Simulation summary

r2SCAN+rVV10 gives the band of the rock of CH3 bonded to C (2 modes per cell) at the reacting site after the step O-H* + SiMe3(NEt2) → O-SiMe2(NEt2)* + CH4 on amorphous SiO₂ surface model (OH coverage = 4.1 nm⁻²) (1.5 nm² cell) (remark: such values missed their lab check in r2SCAN+rVV10; one small patch, and a learned potential made the glass; the product may have lower forms) a harmonic vibrational frequency (intensity-weighted average) of 1107 1/cm and a harmonic frequency ω of the deuterated analog (D for H) of 916 1/cm.

r2SCAN+rVV10 gives the band of the bend of OH bonded to Ga and In (the lower in wavenumber of 2 such; one mode per cell) at the reacting site after the step O-ZrCl3* + H2O → O-ZrCl2(OH)* + HCl (earlier: ZrCl4 binds at O-H and loses Cl as HCl) on amorphous InGaZnO₄ surface model (OH coverage = 6.9 nm⁻²) (1.2 nm² cell) (remark: such values missed their lab check in r2SCAN+rVV10; one small patch, and a learned potential made the glass; other bonds also changed, which the equation doesn't show; the product may have lower forms) a ν̃_harm of 832 1/cm and a harmonic frequency ω of the deuterated analog (D for H) of 598 1/cm.

rev-vdW-DF2 gives the band of the antisymmetric deformation of CH3 bonded to N (mixed with the antisymmetric deformation of CH3 bonded to C; 2 modes per cell) at the reacting site after the step N-Hf(NH2)(NEtMe)2* + NH3 → N-Hf(NH2)2(NEtMe)* + HNEtMe (earlier: Hf(NEtMe)4 binds at N-H and loses NEtMe as HNEtMe, then NH3 replaces the grafted group's NEtMe with NH2, releasing HNEtMe) on β-Si₃N₄(0001) with 6.0 NH₂/nm² and 6.0 NH/nm² (1.5 nm² cell) (remark: such values missed their lab check in r2SCAN+rVV10; the product may have lower forms) a harmonic vibrational frequency (intensity-weighted average) of 1439 1/cm.

rev-vdW-DF2 gives the band of the bend of OH bonded to two Al (mixed with the Al-O stretch of OH bonded to two Al; the 3rd highest in wavenumber of 3 such; one mode per cell) at the reacting site after the step Ru(chd)(CO)3 → Ru(chd)(CO)2* + CO (chd = 1,3-cyclohexadiene) on hydroxyl-covered (0001) face of alpha-Al₂O₃ with 15.3 bridged OH groups/nm² (1.4 nm² cell) (remark: such values missed their lab check in r2SCAN+rVV10; the product may have lower forms; less sure, as it couples to atoms that were held) a ν̃_harm of 651 1/cm.